First-principles data

Compound, Method, Nearest surface Mo distance from adsorbate O [Å], Nearest surface Mo distance from adsorbate Si [Å], Internal O-H bond length of the adsorbate [Å], Internal O-Si bond length of the adsorbate [Å]
SiOH(ads) on Mo(321), rev-vdW-DF2, 2.35, 2.44, 0.98, 1.76